Calculated properties

crystal & space group & system & theory & remark & result \\
\hline
Hg3Zn2SeTe4 & Imm2 & - & r2SCAN & - & ΔH$_{f}$ -0.35 eV per atom \\
W$_{2}$Fe$_{3}$Al$_{2}$ & #160 & $\mathrm{Ru_{Fe}}$ defect (site 3 of 3), 1/12 substitution & SevenNet-0 (machine-learned potential) & - & substitutional energy -0.23 eV \\
Rh$_{2}$NiZn$_{3}$ & #164 & $\mathrm{Ga_{Zn}}$ defect (next to 1 Ni, 7 Rh and 6 Zn), 1/18 substitution & LDA & - & near-Fermi-level density of states (DOS, window half-width ≈ 0.4 eV) 0.474 states/eV per atom \\
Ca$_{2}$Ir$_{4}$ZnSi$_{3}$ & #115 & $\mathrm{As_{Si}}$ defect (4-fold site), 1/9 substitution & LDA & doubtful: it includes the strain energy of another functional's geometry & substitutional energy 0.75 eV \\
AlB2-type yttrium diboride & - & $\mathrm{Pt_{Y}}$ defect, 1/18 substitution & HSE06 & doubtful & substitutional energy 1.97 eV \\
CsRb$_{3}$Ir$_{2}$Cl$_{2}$Br$_{10}$ & #25 & - & PET-OMat-S (machine-learned potential) & - & bulk elastic modulus 10 GPa \\
ScNi$_{2}$Cu$_{4}$ & #139 & - & rMS-RPBEl & - & theoretical band gap 0.00 eV \\
HfVSe4 & P21/m & sheet, 1 layer & HSE06+D3(BJ) & doubtful: the cells may be in different spin or electronic states, so their differences needn't come from the stated change & work function φ 5.80 eV \\
Sr$_{2}$Ag$_{3}$AlSn$_{4}$ & #115 & $\mathrm{V_{Ag}}$ (q = 0) defect (5-fold site), 30-atom simulation cell & HISS & - & near-Fermi-level density of states (DOS, window half-width ≈ 0.4 eV) 0.250 states/eV per atom \\
Yb$_{5}$Cu$_{2}$Cd & #69 & $\mathrm{Hf_{Yb}}$ defect (3-fold site), 1/20 substitution & SevenNet-l3i5 (machine-learned potential) & - & substitutional energy 1.26 eV \\
ZrNi$_{2}$Si$_{2}$ & #139 & $\mathrm{Ti_{Zr}}$ defect, 1/5 substitution & HSE06 & - & near-Fermi-level density of states (DOS, window half-width ≈ 0.4 eV) 0.414 states/eV per atom \\
TiMn$_{4}$Ga & #216 & - & vdW-DF2 & - & near-Fermi-level density of states (DOS, window half-width ≈ 0.4 eV) 1.299 states/eV per atom \\
CaCu9Cd2 & P4/mbm & - & HISS & - & theoretical band gap 0.00 eV \\
LaCrS$_{3}$(001) surface & #62 & film thickness 13.0 Å & HISS & - & magnetization M 0.60 Bohr magnetons per atom \\
Hf$_{3}$Zr$_{2}$TaN$_{6}$ & #156 & - & r2SCAN+rVV10 & - & near-Fermi-level density of states (DOS, window half-width ≈ 0.4 eV) 0.268 states/eV per atom \\
HgZnSe$_{2}$ & #122 & - & HSE06 & - & theoretical E$_{g}$ (direct) 0.937 eV \\
Sr$_{2}$CuP$_{2}$O$_{8}$(001) surface & #12 & film thickness 6.3 Å & r2SCAN & not the ground state & ionization potential (IP) 5.90 eV \\
molybdenum diarsenide (MoAs$_{2}$) & #12 & $\mathrm{Ca_{Mo}}$ defect, 16.7% Ca doping & MS0 & - & near-Fermi-level density of states (DOS, window half-width ≈ 0.4 eV) 0.334 states/eV per atom \\
Sc$_{5}$C(11$\bar{2}$0) surface & #166 & film thickness 6.5 Å & r2SCAN+D3(BJ) & - & near-Fermi-level density of states (DOS, window half-width ≈ 0.2 eV) 1.320 states/eV per atom \\
AuAg4Al & Cmmm & (010) surface, 18.8 Å film & r2SCAN & - & mean nearest-neighbour (NN) spacing 2.814 angstrom; vertical distance between the film's topmost and bottommost nuclei 16.85 angstrom; shortest nearest-neighbor distance 2.797 angstrom \\
GaAl$_{4}$P$_{4}$As & #44 & - & SevenNet-0 (machine-learned potential) & without LO-TO splitting & highest optical phonon frequency at Γ 408 cm⁻¹ \\
CaGaBSnO6 & R3 & - & r2SCAN & - & m$_{e}$* 0.46 mₑ \\
La$_{5}$Ir$_{2}$Zn$_{5}$ & - & film, in (100) orientation,, thickness ≈ 12 Å, indices referred to the ordered cell & PBEsol & - & near-Fermi-level density of states (DOS, window half-width ≈ 0.2 eV) 0.865 states/eV per atom \\
Fe6GaGe & Fm-3m & - & r2SCAN & - & bulk elastic modulus 159 GPa \\